First-principles data

* GdMgPt [#189]: GGA-PBE formation energy -0.9 eV per atom
* wurtzite-stannite Li₂CdGeS₄: r²SCAN formation energy -1.0 eV per atom